Simulation summary

compound; case; theory; remark; result
pristine C54 TiSi2(001); "C atom (bonded to H and 2 C; 3.3 Å above the adsorbate-free surface's top heavy atom) of intact adsorbed pyridine, coverage 0.64 per nm²"; RPBE ΔSCF on r2SCAN+rVV10 geometries; "its lab check passed, but had no case like this; the thin slab distorts; the surface is metastable, as it has a lower form"; core-level C 1s binding energy (from the Fermi level, calibrated to one measured line) 284.28 eV
silanol-terminated SiO2 (α-cristobalite, (101) face) with 4.9 single ≡Si–OH sites per nm²; "C atom (in C4H11OSi; bonded to 2 H, O and C) of the adsorbed product of the step O-H* + SiMe3(OEt) → O-SiMe2(OEt)* + CH4, coverage 0.61 per nm²"; r2SCAN ΔSCF on r2SCAN+rVV10 geometries; "its lab check passed, but had no case like this; the product may have lower forms"; core-level C 1s binding energy (from the vacuum level of the adsorbate-free surface, calibrated to one measured line) 292.67 eV
Ru(0001) (clean surface); "C atom (in C3NiO3; bonded to O and Ni) of the adsorbed product of the step Ni(CO)4 → Ni(CO)3* + CO*, coverage 0.99 per nm²"; r2SCAN ΔSCF on r2SCAN+rVV10 geometries; "its lab check passed, but had no case like this; the product may have lower forms"; core-level C 1s binding energy (from the Fermi level, calibrated to one measured line) 285.79 eV
β-Si3N4(0001) surface with 6.0 NH2 and 6.0 NH groups per nm²; "C atom (in C4H8O; bonded to H, O and C, and to N of the surface) of reacted butanal (turned into C4H10NO (with NH2 from the slab, on Si)), coverage 0.67 per nm²"; HSE06 ΔSCF on r2SCAN+rVV10 geometries; "its lab check passed, but had no case like this; other products may be lower"; core-level C 1s binding energy (from the vacuum level of the adsorbate-free surface, calibrated to one measured line) 291.50 eV
Mo(110) (clean surface); "C atom (in C6H18HfN3; bonded to 3 H and N; C-N 1.45 Å) of the adsorbed product of the step Hf(NMe2)4 → Hf(NMe2)3* + NMe2*, coverage 0.89 per nm²"; r2SCAN ΔSCF on r2SCAN+rVV10 geometries; "its lab check passed, but had no case like this; the product may have lower forms; the hole is probably overscreened in this small cell; a charge-transfer final state, so the main line may lie higher"; core-level C 1s binding energy (from the Fermi level, calibrated to one measured line) 285.89 eV
hydroxylated α-Al2O3(0001) slab carrying 15.3 bridging OH groups per square nanometer of surface; "C atom (in C2H6Al; bonded to 3 H and Al; one of 2 alike) of the adsorbed product of the step O-H* + AlMe3 → O-AlMe2* + CH4, coverage 0.73 per nm²"; HSE06 ΔSCF on r2SCAN+rVV10 geometries; "its lab check passed, but had no case like this; the product may have lower forms"; core-level C 1s binding energy (from the vacuum level of the adsorbate-free surface, calibrated to one measured line) 286.97 eV
gaseous (tert-butylimido)tris(ethylmethylamido)tantalum (Ta(NtBu)(NEtMe)3); "C atom (bonded to 2 H, N and C; one of 3 alike), isolated molecule"; r2SCAN ΔSCF on r2SCAN+rVV10 geometries; its lab check passed, but lacked some of these elements; "core-level C 1s binding energy (from the vacuum level, calibrated to one measured line) 290.81 eV; core-level C 1s binding-energy shift (relative to C bonded to 4 H in gaseous CH4) -0.03 eV; initial-state part of the C 1s shift (relative to C bonded to 4 H in gaseous CH4) 1.13 eV; final-state (screening) part of the C 1s shift (relative to C bonded to 4 H in gaseous CH4) -1.16 eV"
CoSi2(111) without adsorbates, its outer trilayer consisting of one Co plane between two Si planes; "C atom (bonded to H, 2 C and Pt; one of 3 alike) of intact adsorbed Pt(MeCp)Me3, coverage 0.91 per nm²"; PBEsol ΔSCF on r2SCAN+rVV10 geometries; its lab check passed, but had no case like this; core-level C 1s binding energy (from the Fermi level, calibrated to one measured line) 284.69 eV